Simulation summary

r²SCAN gives Ta2WMoP4 [Pm] a computed bandgap of 0.00 eV. PBE gives Zn3Mg5O8 [R3m, rhombohedral] (+1% biaxial strain in (0001), no Poisson relaxation) a computed bandgap of 1.76 eV. GW (G0W0@PBE) gives Ti2GeO6 [C222, orthorhombic] a computed bandgap of 6.12 eV. rev-vdW-DF2 gives WTiZrSi6 [P2, monoclinic] ((001)-plane biaxial strain: +0.75%) a computed bandgap of 0.00 eV.